First-principles data

* amorphous GaZnO_x (Ga/Zn = 1/5), O atom (neighbours Ga at 1.85 Å (which has 4 O), Zn at 1.94 Å (4 O), Zn at 1.99 Å (4 O); 2.36 Å from the defect) at an O vacancy (charge +2; the missing O was bonded to 1 Ga and 2 Zn; nearest metals Zn at 2.0 Å, Zn at 2.7 Å, Ga at 2.7 Å, Zn at 2.8 Å and Zn at 3.0 Å): DFT-r2SCAN (remark: such values missed their lab check; a learned potential made the glass; includes a lasting rearrangement of the glass) quadrupole coupling C_Q of ¹⁷O 5.46 MHz, field-gradient asymmetry η 0.46
* solid La(C5Me5)2(C5HMe4) (C5HMe4 has SMILES Cc1c(C)c(C)[cH-]c1C), molecular crystal, space group P-1, Z = 4 in the primitive cell, hypothetical structure based on the Dy analogue: rev-vdW-DF2 (remark: this method missed its lab check on differences between like compounds; this functional's sublimation energies depend on the pseudopotentials) static sublimation energy (no vibrations) 147.9 kJ/mol, sublimation enthalpy at 298 K (estimated as the static energy minus 2RT) 142.9 kJ/mol, energy to separate the crystal into unrelaxed molecules 164.6 kJ/mol, energy change of a free molecule on relaxing from its shape in the crystal -16.7 kJ/mol